DFT results

Task: estimate the DFT-HSE06 result for NiGeP (P21/c).
Answer: calculated band gap 0.00 eV

Q: What does DFT-r2SCAN give for FeCo3N4 (I-42m, tetragonal)?
A: The states at the Fermi level per eV per atom of its element (Co 3d) is 0.64, the states at the Fermi level per eV per atom of its element (Fe 3d) is 0.72 and the states at the Fermi level per eV per atom of its element (N 2p) is 0.23.

Q: What does DFT-r2SCAN give for Bi3NaO4At2 (Amm2, orthorhombic)?
A: The energy above hull is 0.0 meV/atom, the density is 8.41 g/cm³ and the formation energy with spin-orbit coupling is -1.062 eV/atom.

Q: What does r2SCAN+rVV10 give for C20H18N2O8 (P-1, triclinic)?
A: The distance to the next valence band is 0.02 eV.

Q: What does DFT-r2SCAN give for BaAlPaO5 (C2/c)?
A: The volume is 16.2 Å³/atom.

Q: What does r2SCAN+rVV10 shifted to the HSE06 gap give for In2Ag2SeS3 (C2, monoclinic)?
A: The refractive index at 589 nm (nearly perpendicular to the bc plane) is 2.65, the refractive index at 589 nm (along b) is 2.76 and the refractive index at 589 nm (at 4° from c) is 2.78.

Task: estimate the DFT-r2SCAN result for TcMg2LiN4 (Pmn21, orthorhombic).
Answer: electron density of states mass 4.0 m_e, effective density of conduction states at 300 K 2e+20 per cm³, distance to the next conduction band 0.00 eV, hole mass 3.0 m_e, hole density of states mass 6.6 m_e and effective density of valence states at 300 K 4.3e+20 per cm³

Task: estimate the r2SCAN shifted to the HSE06 gap result for AlVO4 (C2/m).
Answer: refractive index at 589 nm (at 32° from c) 2.19, refractive index at 589 nm (along b) 2.25 and refractive index at 589 nm (at 49° from a) 2.36

Q: What does r2SCAN+rVV10 give for SrNaKBr4 (Imma, orthorhombic)?
A: The volume is 34.0 Å³/atom.

Q: What does r2SCAN+U shifted to the HSE06 gap give for Mn3CrP6O24 (R3, rhombohedral)?
A: The refractive index at long wavelengths is 2.71, the electronic permittivity is 7.34, the refractive index at 589 nm is 1.41, the birefringence at long wavelengths is 0.107, the birefringence at 589 nm is 0.088 and the onset of direct absorption at 1 per μm is 1.05 eV.

Q: What does DFT-r2SCAN give for orthorhombic Mo3Al2O12?
A: The mean electron mass is 10.00 m_e.

Q: What does DFT-r2SCAN give for WPt2 (Immm)?
A: The volume is 15.2 Å³/atom.

Q: What does DFT-r2SCAN give for BeSiAsP (Cc, monoclinic)?
A: The bulk over shear modulus is 1.31, the longitudinal sound speed is 7.44 km/s, the transverse sound speed is 4.58 km/s, the mean sound speed is 5.05 km/s, the Debye temperature is 577 K and the minimum lattice thermal conductivity is 1.4 W/(m K).

Task: estimate the DFT-r2SCAN result for Pd2Hf3Si4 (C2/m, monoclinic).
Answer: states at Fermi level with spin-orbit coupling 0.35 per eV per atom

Task: estimate the r2SCAN+rVV10 result for Nb2CuTe4 (P3m1, trigonal).
Answer: unscreened plasma energy of free electrons 2.15 eV, least unscreened plasma energy over polarisations 0.86 eV, lowest plasmon 0.64 eV, width of clear window above plasmon 0.57 eV, sunlight absorbed by an opaque piece 61 % and daylight through a 10 nm film 29 %

Task: estimate the r2SCAN+U result for Zn3Mn2O7 (Cmc21).
Answer: hole mass (along a) 6.5 m_e, hole mass (along c) 7.2 m_e and hole mass (along b) 9.1 m_e

Q: What does DFT-r2SCAN give for Ag3FeTi8 (P4/mmm, tetragonal)?
A: The states at the Fermi level per eV per atom of its element (Ti 3d) is 0.55, the states at the Fermi level per eV per atom of its element (Fe 3d) is 0.31 and the states at the Fermi level per eV per atom of its element (Ag 4d) is 0.038.

Q: What does DFT-r2SCAN give for the 193Ir Mössbauer spectrum of IrY3B7 (Cmcm, orthorhombic)?
A: The isomer shift against Ir metal (Ir) is 0.10 mm/s.

Task: estimate the r2SCAN+rVV10 result for GdN3O9 (P21/c, monoclinic).
Answer: hole density of states mass 13 m_e, effective density of valence states at 300 K 1.2e+21 per cm³ and distance to the next valence band of its spin 0.01 eV

Task: estimate the DFT-r2SCAN result for Pd2MgK2O6 (C2/m, monoclinic).
Answer: volume 13.5 Å³/atom

Task: estimate the r2SCAN+U result for Mn2SrF6 (P-31m, trigonal).
Answer: gap slope with pressure -3.8 meV/GPa, calculated gap slope with log volume 0.25 eV, calculated least direct gap slope with log volume -0.19 eV, log moment slope with log volume 0.00 and hydrostatic bulk modulus 64.0 GPa

Q: What does r2SCAN+rVV10 shifted to the HSE06 gap give for Bi3CeRb3S8 (R-3m, rhombohedral)?
A: The refractive index at long wavelengths is 2.47, the electronic permittivity is 6.11, the refractive index at 589 nm is 2.67, the birefringence at long wavelengths is 0.258, the birefringence at 589 nm is 0.367 and the onset of direct absorption at 1 per μm is 2.48 eV.

Q: What does r2SCAN+rVV10 give for ReHgO4 (P21/c, monoclinic)?
A: The mean Bader basin volume (Hg) is 23.0 Å³, the mean Bader basin volume (Re) is 11.6 Å³ and the mean Bader basin volume (O) is 15.9 Å³.

Q: What does r2SCAN+rVV10 give for Ca3SnI2 (Immm)?
A: The electron density of states mass is 0.44 m_e, the effective density of conduction states at 300 K is 7.2e+18 per cm³, the distance to the next conduction band is 0.64 eV, the hole mass is 0.44 m_e, the hole density of states mass is 0.67 m_e and the effective density of valence states at 300 K is 1.4e+19 per cm³.

Task: estimate the r2SCAN+rVV10 result for C32H30Ag2N4O8 (P-1, triclinic).
Answer: elastic constant (C24) 0.2 GPa, elastic constant (C25) -1.6 GPa, elastic constant (C26) 3.0 GPa, elastic constant (C34) -3.5 GPa, elastic constant (C35) -23.6 GPa and elastic constant (C36) 4.7 GPa

Task: estimate the r2SCAN+rVV10 result for Ga2GeTe (I-42d, tetragonal).
Answer: band centre from the valence band top (filled shells, Ge 4p) -2.80 eV, electrons per atom (filled shells, Te 5s) 1.6, band centre from the valence band top (filled shells, Te 5s) -11.88 eV, electrons per atom (filled shells, Te 5p) 4.1 and band centre from the valence band top (filled shells, Te 5p) -3.39 eV

Q: What does DFT-r2SCAN give for Ca8RhAg2 (C2/m) (remark: metallic, and in good metals electrons carry most of the heat)?
A: The bulk over shear modulus is 2.50, the longitudinal sound speed is 3.50 km/s, the transverse sound speed is 1.79 km/s, the mean sound speed is 2.00 km/s, the Debye temperature is 184 K and the minimum lattice thermal conductivity is 0.38 W/(m K).

Task: estimate the r2SCAN+rVV10 result for La6CSe5 (C2/m, monoclinic).
Answer: resistivity times mean free path along worst axis 23.1 ×10⁻¹⁶ Ω m²

Task: estimate the DFT-r2SCAN result for MgSc2La6 (C2/m, monoclinic).
Answer: nearest neighbours (La–Sc) 3.47 Å, nearest neighbours (La–La) 3.48 Å and nearest neighbours (La–Mg) 3.56 Å

Task: estimate the r2SCAN+U result for Pd4Ni3SrO12 (Im-3, cubic).
Answer: density 6.88 g/cm³

Q: What does DFT-r2SCAN give for NiGaAm3S7 (P63)?
A: The nearest neighbours (Ga–S) is 2.26 Å, the nearest neighbours (Ni–S) is 2.41 Å and the nearest neighbours (Am–S) is 2.79 Å.

Q: What does r2SCAN+rVV10 give for ErCsGeSe3 (P21/m, monoclinic)?
A: The electron density of states mass is 1.5 m_e, the effective density of conduction states at 300 K is 4.5e+19 per cm³, the distance to the next conduction band is 0.87 eV, the hole mass is 0.91 m_e, the hole density of states mass is 2.4 m_e and the effective density of valence states at 300 K is 9.5e+19 per cm³.